Relaxed structures from a DFT study of Fe on Ga's site at the Ga core of the 90° Shockley partial in GaSb (F-43m)

They can include metastable forms and reference structures, such as a clean host or a free molecule. Learned potentials proposed many of the starting structures, and made any amorphous part.

The defect in the dipole's cell (FeGa287Sb288, charge -1, net moment 4 μB), relaxed in r2SCAN:
576
Lattice="21.2393 -21.3152 0.0118 23.7565 21.3152 -0.032 0 0 17.3492" pbc="T T T"
Sb 22.121 -18.209 0.013
Ga 24.597 -17.31 0.01
Sb 24.489 -14.653 0.007
Sb 16.976 -14.638 0.011
Ga 19.487 -13.749 0.013
Ga 26.955 -13.718 0.001
Sb 11.885 -11.088 0.023
Sb 19.447 -11.088 0.01
Sb 26.92 -11.076 -0.001
Ga 21.956 -10.205 0.006
Sb 29.428 -7.564 -0.005
Sb 21.987 -7.546 0.008
Ga 24.493 -6.655 0.003
Ga 31.919 -6.703 0.016
Ga 16.982 -6.642 0.003
Ga 9.315 -6.54 0.023
Sb 31.966 -4.052 0.015
Sb 17.102 -3.983 -0.004
Sb 24.613 -3.993 0.002
Sb 9.302 -3.874 0.027
Ga 4.148 -3.105 0.02
Ga 19.648 -3.113 0.001
Ga 27.121 -3.095 -0.006
Sb 20.004 -0.464 0.001
Ga 1.232 0.447 0.035
Sb 22.849 3.103 -0.004
Sb 38.351 3.065 0.006
Sb 15.505 3.204 -0.004
Ga 17.98 4.04 -0.001
Ga 25.372 4.014 -0.004
Ga 40.849 4.019 -0.009
Sb 33.098 6.61 0.025
Sb 18.059 6.676 0.003
Sb 25.498 6.671 -0.002
Ga 35.629 7.534 -0.004
Ga 20.542 7.559 -0.003
Ga 28.02 7.556 0.003
Sb 20.57 10.207 0.002
Sb 28.067 10.22 0
Ga 15.607 11.042 0.025
Ga 23.057 11.107 -0.007
Ga 30.585 11.117 0.014
Sb 23.022 13.763 -0.009
Sb 30.575 13.786 -0.002
Ga 18.053 14.572 -0.014
Ga 25.515 14.657 -0.01
Sb 25.407 17.314 -0.017
Ga 20.402 18.182 -0.015
Sb 3.771 -0.448 0.097
Ga 8.582 0.468 0.067
Ga 33.072 3.917 0.07
Sb 15.583 13.679 0.067
Ga 34.466 -3.261 0.189
Ga 14.921 0.636 0.319
Sb 34.983 -0.682 0.694
Ga 12.613 0.607 1.297
Sb 37.621 -0.654 1.921
Sb 13.241 -3.88 1.977
Sb 11.865 3.122 2.019
Sb 30.627 -11.102 2.143
Ga 13.203 -6.542 2.123
Sb 31.102 -0.495 2.122
Ga 26.274 0.463 2.093
Ga 42.513 0.471 2.141
Ga 7.025 4.06 2.124
Ga 14.274 4.121 2.127
Ga 9.417 7.585 2.094
Ga 24.12 18.193 2.15
Sb 18.389 -18.193 2.18
Ga 20.88 -17.294 2.182
Sb 20.754 -14.642 2.177
Sb 28.186 -14.618 2.154
Ga 15.661 -13.792 2.181
Ga 23.248 -13.756 2.173
Sb 15.654 -11.106 2.173
Sb 23.203 -11.101 2.171
Ga 33.126 -10.291 2.158
Ga 18.179 -10.207 2.182
Ga 25.692 -10.202 2.171
Ga 10.626 -10.142 2.193
Sb 33.114 -7.664 2.164
Sb 25.717 -7.55 2.17
Sb 18.215 -7.536 2.187
Sb 10.65 -7.449 2.172
Ga 20.741 -6.658 2.179
Ga 28.21 -6.672 2.161
Sb 5.451 -3.964 2.201
Sb 20.868 -3.995 2.183
Sb 28.304 -4.015 2.163
Ga 38.004 -3.269 2.168
Ga 30.798 -3.154 2.187
Ga 15.839 -3.086 2.162
Ga 23.392 -3.094 2.168
Ga 7.965 -3.035 2.195
Sb 16.392 -0.458 2.233
Sb 23.725 -0.443 2.15
Ga 18.878 0.434 2.198
Ga 5.088 0.454 2.248
Sb 4.593 3.098 2.168
Sb 19.139 3.091 2.17
Sb 26.632 3.109 2.152
Ga 36.935 3.865 2.168
Ga 21.634 3.996 2.168
Ga 29.203 3.973 2.161
Sb 29.295 6.647 2.162
Sb 36.885 6.573 2.157
Sb 14.345 6.736 2.164
Sb 21.757 6.653 2.166
Ga 16.837 7.549 2.172
Ga 31.84 7.515 2.206
Ga 24.255 7.562 2.166
Sb 16.85 10.184 2.188
Sb 24.301 10.221 2.166
Sb 31.872 10.209 2.179
Ga 19.325 11.082 2.17
Ga 26.807 11.119 2.165
Sb 19.288 13.73 2.17
Sb 26.789 13.781 2.162
Ga 21.762 14.634 2.161
Ga 29.298 14.688 2.164
Sb 21.651 17.287 2.152
Sb 23.773 20.852 2.159
Ga 35.588 -6.817 2.276
Sb 34.287 3.013 2.292
Sb 35.561 -4.186 2.376
Sb 7.67 -0.365 2.4
Ga 33.548 0.448 2.61
Sb 12.665 -0.399 3.852
Ga 12.111 -3.007 4.206
Sb 41.226 -0.465 4.245
Ga 29.87 0.451 4.243
Ga 38.653 0.453 4.203
Ga 10.673 4.099 4.212
Sb 10.653 6.729 4.247
Sb 22.129 -18.205 4.35
Sb 16.972 -14.652 4.344
Sb 24.482 -14.658 4.343
Ga 19.485 -13.762 4.344
Ga 26.959 -13.765 4.337
Sb 19.451 -11.102 4.343
Sb 26.907 -11.12 4.335
Ga 29.389 -10.254 4.318
Ga 14.403 -10.166 4.34
Ga 21.958 -10.216 4.34
Sb 21.993 -7.557 4.339
Sb 29.383 -7.621 4.329
Sb 14.426 -7.483 4.317
Ga 31.882 -6.85 4.333
Ga 24.493 -6.656 4.336
Ga 9.4 -6.49 4.349
Sb 31.883 -4.232 4.33
Sb 24.611 -3.999 4.331
Sb 9.42 -3.782 4.343
Ga 27.114 -3.105 4.327
Sb 3.756 -0.459 4.35
Sb 27.382 -0.45 4.303
Ga 1.25 0.456 4.329
Sb 15.431 3.089 4.274
Sb 22.862 3.104 4.332
Sb 38.319 3.097 4.321
Sb 8.204 3.226 4.321
Ga 17.915 3.976 4.331
Ga 25.388 4.008 4.323
Ga 40.844 4.004 4.308
Sb 18.031 6.631 4.339
Sb 25.512 6.673 4.327
Ga 20.518 7.529 4.333
Ga 35.629 7.516 4.336
Ga 13.126 7.59 4.331
Ga 28.036 7.567 4.327
Sb 13.118 10.214 4.338
Sb 20.557 10.181 4.333
Sb 28.089 10.239 4.328
Ga 23.042 11.092 4.334
Ga 30.613 11.153 4.337
Sb 23.01 13.748 4.331
Sb 30.627 13.84 4.326
Ga 18.052 14.594 4.348
Ga 25.501 14.642 4.327
Sb 25.382 17.297 4.323
Ga 20.409 18.199 4.316
Ga 24.605 -17.307 4.35
Sb 11.884 -11.1 4.354
Ga 16.967 -6.614 4.361
Sb 39.216 -4.073 4.363
Sb 17.066 -3.944 4.369
Ga 4.112 -3.119 4.353
Ga 19.629 -3.091 4.354
Sb 19.982 -0.443 4.418
Ga 15.143 0.416 4.379
Ga 22.53 0.453 4.357
Sb 30.432 3.067 4.357
Sb 33.091 6.598 4.407
Ga 15.617 11.027 4.365
Sb 15.602 13.655 4.407
Ga 34.291 -3.287 4.541
Ga 33.054 3.903 4.467
Ga 8.782 0.653 4.671
Sb 33.802 -0.693 5.065
Ga 11.069 0.634 5.675
Sb 31.152 -0.667 6.262
Sb 37.664 -0.503 6.435
Ga 42.492 0.454 6.421
Sb 11.813 3.127 6.362
Ga 9.428 7.569 6.437
Sb 18.361 -18.206 6.514
Ga 20.86 -17.311 6.517
Sb 20.742 -14.655 6.517
Sb 28.187 -14.615 6.519
Ga 23.238 -13.77 6.514
Ga 15.709 -13.747 6.515
Sb 15.682 -11.08 6.502
Sb 23.193 -11.113 6.512
Sb 30.631 -11.108 6.484
Ga 33.117 -10.257 6.519
Ga 10.627 -10.16 6.524
Ga 18.202 -10.201 6.512
Ga 25.681 -10.218 6.501
Sb 25.7 -7.569 6.505
Sb 33.109 -7.629 6.529
Sb 10.637 -7.466 6.522
Sb 18.24 -7.54 6.508
Ga 20.761 -6.659 6.509
Ga 28.193 -6.71 6.499
Ga 13.178 -6.558 6.498
Sb 28.256 -4.066 6.502
Sb 5.434 -4 6.51
Sb 20.889 -4.002 6.505
Sb 13.22 -3.868 6.486
Ga 30.745 -3.269 6.478
Ga 37.961 -3.168 6.51
Ga 7.937 -3.056 6.497
Ga 23.411 -3.099 6.504
Sb 23.749 -0.45 6.514
Ga 26.255 0.481 6.493
Sb 4.596 3.11 6.509
Sb 19.118 3.086 6.505
Sb 26.613 3.124 6.503
Ga 14.297 3.992 6.458
Ga 21.627 3.985 6.497
Ga 29.164 4.01 6.496
Ga 37.039 3.993 6.528
Ga 7.043 4.064 6.518
Sb 14.326 6.644 6.481
Sb 21.752 6.646 6.501
Sb 29.279 6.674 6.506
Sb 36.951 6.661 6.503
Ga 16.811 7.517 6.508
Ga 24.255 7.547 6.497
Ga 31.817 7.552 6.542
Sb 16.84 10.16 6.532
Sb 24.299 10.207 6.499
Sb 31.862 10.232 6.516
Ga 19.322 11.055 6.503
Ga 26.805 11.099 6.497
Sb 19.297 13.701 6.501
Sb 26.778 13.761 6.494
Ga 21.761 14.641 6.497
Ga 29.286 14.656 6.49
Sb 21.654 17.3 6.491
Ga 24.126 18.205 6.49
Sb 23.799 20.867 6.464
Ga 35.595 -6.805 6.58
Sb 35.566 -4.173 6.649
Ga 15.815 -3.017 6.553
Sb 7.338 -0.439 6.605
Ga 4.859 0.447 6.555
Ga 18.666 0.443 6.579
Sb 34.519 3.065 6.637
Sb 16.064 -0.355 6.731
Ga 35.237 0.492 6.945
Sb 11.072 -0.417 8.196
Ga 30.135 0.455 8.544
Sb 14.45 -7.517 8.646
Ga 11.72 -3.01 8.558
Sb 27.55 -0.453 8.594
Sb 41.383 -0.467 8.627
Ga 38.9 0.437 8.556
Sb 30.47 3.097 8.637
Ga 10.686 4.077 8.553
Sb 10.646 6.706 8.604
Ga 13.13 7.548 8.646
Sb 22.121 -18.21 8.687
Ga 24.598 -17.312 8.685
Sb 24.49 -14.655 8.682
Sb 16.978 -14.642 8.688
Ga 19.488 -13.753 8.688
Ga 26.955 -13.718 8.674
Sb 11.883 -11.091 8.699
Sb 19.451 -11.093 8.686
Sb 26.921 -11.076 8.672
Ga 14.411 -10.193 8.672
Ga 21.959 -10.208 8.681
Ga 29.413 -10.21 8.652
Sb 29.428 -7.564 8.669
Sb 21.993 -7.548 8.682
Ga 24.497 -6.654 8.677
Ga 31.919 -6.703 8.69
Ga 9.313 -6.617 8.696
Ga 16.989 -6.648 8.677
Sb 31.966 -4.052 8.69
Sb 39.205 -4.102 8.655
Sb 9.216 -3.953 8.697
Sb 17.11 -3.987 8.671
Sb 24.619 -3.993 8.676
Ga 4.155 -3.105 8.695
Ga 19.659 -3.111 8.675
Ga 27.126 -3.095 8.668
Sb 20.005 -0.462 8.675
Ga 1.23 0.446 8.709
Ga 8.6 0.422 8.747
Ga 22.517 0.456 8.658
Sb 8.266 3.103 8.656
Sb 22.849 3.104 8.671
Sb 38.349 3.065 8.681
Sb 15.509 3.224 8.672
Ga 33.072 3.917 8.745
Ga 17.987 4.048 8.674
Ga 25.373 4.013 8.671
Ga 40.848 4.016 8.666
Sb 33.097 6.61 8.699
Sb 18.062 6.682 8.678
Sb 25.497 6.67 8.673
Ga 35.629 7.53 8.671
Ga 20.545 7.562 8.671
Ga 28.019 7.553 8.677
Sb 13.123 10.177 8.656
Sb 20.572 10.209 8.676
Sb 28.063 10.216 8.674
Ga 15.606 11.042 8.699
Ga 23.058 11.109 8.668
Ga 30.583 11.104 8.689
Sb 15.582 13.679 8.741
Sb 23.023 13.764 8.666
Sb 30.56 13.773 8.673
Ga 18.052 14.572 8.66
Ga 25.517 14.657 8.664
Sb 25.412 17.315 8.657
Ga 20.399 18.182 8.659
Sb 3.771 -0.449 8.771
Ga 34.465 -3.261 8.863
Ga 14.942 0.662 9.014
Sb 34.983 -0.681 9.369
Ga 12.654 0.647 10.023
Sb 37.62 -0.655 10.596
Sb 13.232 -3.859 10.687
Sb 11.873 3.145 10.695
Sb 28.188 -14.621 10.823
Ga 23.248 -13.757 10.847
Sb 15.656 -11.108 10.849
Sb 23.205 -11.102 10.846
Sb 30.626 -11.101 10.817
Ga 33.126 -10.29 10.833
Ga 25.693 -10.201 10.845
Sb 33.114 -7.664 10.839
Sb 25.719 -7.55 10.844
Ga 28.212 -6.672 10.836
Ga 13.184 -6.548 10.778
Sb 28.306 -4.015 10.838
Ga 38.002 -3.27 10.843
Ga 15.863 -3.055 10.821
Ga 23.399 -3.093 10.839
Sb 31.102 -0.495 10.797
Sb 23.728 -0.443 10.824
Ga 26.277 0.463 10.767
Ga 42.512 0.47 10.814
Sb 4.596 3.098 10.843
Sb 19.142 3.097 10.846
Sb 26.633 3.11 10.827
Ga 36.934 3.865 10.844
Ga 21.637 3.999 10.843
Ga 29.204 3.973 10.836
Ga 7.03 4.055 10.792
Ga 14.283 4.137 10.808
Sb 29.295 6.647 10.838
Sb 36.885 6.574 10.834
Sb 14.348 6.749 10.841
Sb 21.759 6.655 10.841
Ga 9.416 7.587 10.767
Ga 16.842 7.555 10.848
Ga 24.257 7.563 10.841
Sb 24.303 10.223 10.84
Ga 19.327 11.085 10.845
Ga 26.809 11.119 10.841
Sb 19.289 13.732 10.844
Sb 26.79 13.782 10.837
Ga 21.763 14.635 10.836
Ga 29.301 14.686 10.848
Sb 21.651 17.288 10.825
Ga 24.12 18.193 10.823
Sb 23.772 20.851 10.832
Sb 18.389 -18.194 10.855
Ga 20.88 -17.295 10.857
Sb 20.755 -14.644 10.852
Ga 15.661 -13.795 10.856
Ga 10.627 -10.152 10.873
Ga 18.181 -10.211 10.855
Sb 10.639 -7.457 10.864
Sb 18.221 -7.54 10.86
Ga 20.747 -6.66 10.851
Sb 5.462 -3.965 10.875
Sb 20.878 -3.997 10.854
Ga 30.799 -3.153 10.862
Ga 7.979 -3.028 10.924
Sb 16.405 -0.436 10.921
Ga 18.896 0.44 10.877
Ga 5.085 0.452 10.923
Ga 31.84 7.513 10.882
Sb 16.852 10.188 10.862
Sb 31.871 10.208 10.856
Ga 35.588 -6.817 10.951
Sb 34.286 3.014 10.968
Sb 35.56 -4.186 11.051
Sb 7.674 -0.362 11.085
Ga 33.547 0.448 11.285
Sb 12.655 -0.387 12.561
Ga 12.118 -2.995 12.938
Sb 41.226 -0.465 12.92
Ga 29.87 0.452 12.918
Ga 38.653 0.453 12.878
Ga 10.671 4.104 12.894
Sb 10.653 6.734 12.921
Sb 22.129 -18.205 13.024
Ga 24.605 -17.306 13.024
Sb 16.973 -14.652 13.019
Sb 24.483 -14.657 13.016
Ga 19.485 -13.762 13.018
Ga 26.959 -13.764 13.007
Sb 11.885 -11.096 13.036
Sb 19.451 -11.102 13.018
Sb 26.907 -11.119 13.008
Ga 29.39 -10.254 12.993
Ga 14.4 -10.154 13.005
Ga 21.959 -10.216 13.014
Sb 21.993 -7.557 13.014
Sb 29.383 -7.621 13.004
Sb 14.42 -7.465 12.985
Ga 31.882 -6.85 13.008
Ga 24.493 -6.656 13.01
Ga 16.967 -6.611 13.024
Ga 9.401 -6.486 13.049
Sb 31.883 -4.232 13.005
Sb 39.216 -4.072 13.037
Sb 24.611 -3.999 13.006
Sb 17.071 -3.942 13.032
Ga 4.115 -3.119 13.03
Ga 19.633 -3.091 13.017
Ga 27.114 -3.105 13.002
Sb 3.754 -0.459 13.024
Sb 27.382 -0.45 12.978
Ga 1.249 0.456 13.001
Ga 22.536 0.453 13.032
Sb 15.432 3.091 12.952
Sb 22.864 3.105 13.008
Sb 30.432 3.068 13.033
Sb 38.319 3.097 12.996
Sb 8.202 3.232 12.994
Ga 17.916 3.977 13.009
Ga 25.389 4.009 12.999
Ga 40.845 4.004 12.983
Sb 18.032 6.633 13.015
Sb 25.513 6.673 13.003
Ga 20.519 7.529 13.008
Ga 35.63 7.519 13.014
Ga 13.126 7.594 13.009
Ga 28.036 7.568 13.002
Sb 13.118 10.218 13.014
Sb 20.558 10.182 13.008
Sb 28.09 10.24 13.004
Ga 15.618 11.028 13.04
Ga 23.043 11.093 13.009
Ga 30.614 11.155 13.016
Sb 23.011 13.749 13.005
Sb 30.628 13.842 13.01
Ga 18.053 14.595 13.022
Ga 25.502 14.642 13.003
Sb 25.384 17.298 12.993
Ga 20.409 18.199 12.989
Sb 9.426 -3.779 13.059
Sb 19.991 -0.443 13.095
Ga 15.141 0.418 13.07
Ga 33.055 3.904 13.143
Sb 33.092 6.6 13.083
Sb 15.603 13.656 13.081
Ga 34.291 -3.287 13.217
Ga 8.78 0.662 13.359
Sb 33.802 -0.693 13.74
Ga 11.051 0.644 14.389
Sb 31.151 -0.667 14.937
Sb 11.815 3.135 15.04
Sb 37.665 -0.503 15.11
Ga 42.494 0.455 15.095
Ga 14.299 3.995 15.137
Ga 9.428 7.57 15.113
Sb 23.801 20.868 15.138
Sb 18.362 -18.206 15.189
Ga 20.861 -17.309 15.192
Sb 20.742 -14.653 15.192
Sb 28.185 -14.607 15.191
Ga 23.238 -13.769 15.188
Ga 15.708 -13.74 15.186
Sb 15.678 -11.071 15.171
Sb 23.192 -11.112 15.187
Sb 30.631 -11.107 15.16
Ga 33.117 -10.255 15.195
Ga 18.199 -10.195 15.183
Ga 25.681 -10.219 15.176
Ga 10.628 -10.142 15.205
Sb 25.699 -7.569 15.181
Sb 33.11 -7.628 15.205
Sb 18.233 -7.534 15.181
Sb 10.649 -7.448 15.216
Ga 20.756 -6.658 15.181
Ga 28.192 -6.71 15.175
Ga 13.189 -6.512 15.165
Sb 28.255 -4.066 15.178
Sb 5.428 -3.998 15.185
Sb 20.882 -4 15.178
Sb 13.22 -3.834 15.218
Ga 30.743 -3.269 15.154
Ga 37.962 -3.168 15.185
Ga 7.931 -3.062 15.228
Ga 23.405 -3.1 15.178
Ga 15.801 -3.043 15.208
Sb 23.75 -0.451 15.191
Ga 4.858 0.45 15.229
Ga 26.256 0.481 15.169
Sb 4.592 3.112 15.183
Sb 19.119 3.083 15.181
Sb 26.614 3.124 15.178
Ga 21.627 3.985 15.172
Ga 29.165 4.012 15.172
Ga 37.04 3.994 15.203
Ga 7.035 4.075 15.187
Sb 14.327 6.646 15.157
Sb 21.752 6.646 15.176
Sb 29.28 6.675 15.181
Sb 36.952 6.661 15.179
Ga 16.812 7.519 15.184
Ga 24.255 7.547 15.172
Ga 31.818 7.556 15.218
Sb 16.841 10.162 15.206
Sb 24.299 10.207 15.174
Sb 31.865 10.237 15.194
Ga 19.322 11.055 15.177
Ga 26.804 11.1 15.174
Sb 19.298 13.702 15.175
Sb 26.777 13.761 15.169
Ga 21.761 14.642 15.172
Ga 29.284 14.66 15.174
Sb 21.655 17.301 15.163
Ga 24.127 18.205 15.163
Ga 35.596 -6.804 15.255
Sb 35.567 -4.173 15.324
Sb 7.329 -0.438 15.283
Ga 18.666 0.44 15.253
Sb 34.52 3.066 15.312
Sb 16.075 -0.378 15.403
Ga 35.237 0.493 15.62
Sb 10.989 -0.467 16.856
Ga 38.902 0.438 17.23
Ga 30.134 0.454 17.219
Ga 10.687 4.078 17.231
Ga 14.41 -10.183 17.344
Ga 29.413 -10.21 17.328
Sb 14.446 -7.511 17.318
Sb 39.207 -4.102 17.33
Fe 11.783 -2.956 17.265
Sb 27.549 -0.454 17.27
Sb 41.385 -0.467 17.302
Ga 22.515 0.455 17.333
Sb 8.255 3.132 17.329
Sb 30.47 3.096 17.311
Sb 10.646 6.707 17.281
Ga 13.13 7.549 17.321
Sb 13.124 10.177 17.331
